Task: estimate the HSE06 result for a (11-20) slab of Ta-Mo compound TaMo6 in No. 148 (5.9 Å thick film).
Answer: average DOS within approximately ±0.2 eV of the Fermi level 0.811 states/eV per atom

Q: What does LDA give for a (11-20) slab of barium hafnium arsenide (BaHfAs2) in No. 166 (10.0 Å thick film)?
A: The average DOS within approximately ±0.2 eV of the Fermi level is 0.285 states/eV per atom.

Task: estimate the PBEsol result for the (110) surface of Ti2Ni in I4/mmm (12.6 Å film).
Answer: average DOS within approximately ±0.2 eV of the Fermi level 1.052 states/eV per atom

Task: estimate the LDA result for a (001) film of YMnGe (about 14 Å thick (on the ordered crystal's own axes), with La for the outermost Y).
Answer: average DOS within approximately ±0.2 eV of the Fermi level 0.678 states/eV per atom, degree of spin polarisation around E_F -55.07 % and largest local spin magnetic moment μ_spin 2.365 Bohr magnetons

Q: What does PBEsol give for ordered Zr0.75Ti0.25As in No. 156?
A: The average DOS within approximately ±0.2 eV of the Fermi level is 0.335 states/eV per atom, the isotropic shear modulus μ (Hill approximation) is 72.05 GPa, the Hill Young's modulus E_H is 182.3 GPa, the elastic constant C11 is 188.1 GPa, the elastic constant C12 is 89.26 GPa and the elastic constant C13 is 99.85 GPa.

Task: estimate the r²SCAN result for a (0 0 1) slab of Ti-Rh-Pt compound Ti3Rh2Pt2 in No. 12 (18.8 Å thick film).
Answer: average DOS within approximately ±0.2 eV of the Fermi level 0.723 states/eV per atom

Task: estimate the r²SCAN result for a (0 0 1) slab of Pt-Ni-Zn compound Pt6Ni5Zn in No. 71 (5.7 Å thick film).
Answer: average DOS within approximately ±0.2 eV of the Fermi level 1.091 states/eV per atom, degree of spin polarisation around E_F -63.16 % and largest local spin magnetic moment μ_spin 1.042 Bohr magnetons

Q: What does r²SCAN give for the (11-20) surface of MgZr2N in R3m (4.9 Å film)?
A: The average DOS within approximately ±0.2 eV of the Fermi level is 0.966 states/eV per atom.

Q: What does r²SCAN give for a (11-20) slab of zirconium sulfide (Zr2S3) in No. 148 (6.1 Å thick film)?
A: The average DOS within approximately ±0.2 eV of the Fermi level is 0.351 states/eV per atom.

Q: What does PBEsol give for a (1 1 0) slab of barium iridium oxide (Ba2IrO6) in No. 225 (5.7 Å thick film)?
A: The average DOS within approximately ±0.2 eV of the Fermi level is 0.782 states/eV per atom.

Task: estimate the PBEsol result for the (110) surface of UAs in Pm-3m (14.6 Å film).
Answer: average DOS within approximately ±0.2 eV of the Fermi level 2.448 states/eV per atom and degree of spin polarisation around E_F 81.96 %

Q: What does HSE06 give for a film, in (001) orientation, of Ti-Pt-Au compound TiPtAu (around 8 Å in thickness, indices relative to the ordered structure's axes)?
A: The average DOS within approximately ±0.2 eV of the Fermi level is 0.789 states/eV per atom.